Formula, Case, Functional, Ground-state partial charge on zinc from Bader analysis [e], Δq_Bader(Zn) relative to the pristine bulk [e]
zincite (OZn), "pair made of hydrogen in an interstitial position and substitutional magnesium on the zinc site, charge +1, atom: Zn with 4 O at 1.90 to 2.26 Å and 3 Zn at 2.73 to 2.74 Å, 2.1 Å from the defect", DFT (r2SCAN), 1.22, -0.05